First-principles data

Crystal & Space group & System & Theory & Result \\
\hline
zinc-blende GaBi & F-43m & (100) surface & r²SCAN+rVV10 & work function 4.30 eV \\
orthorhombic Mo5Ta6Hf & Immm, #71 & - & anisotropic Eliashberg theory in r²SCAN & anisotropic Eliashberg Tc (r2SCAN) 1.0 K \\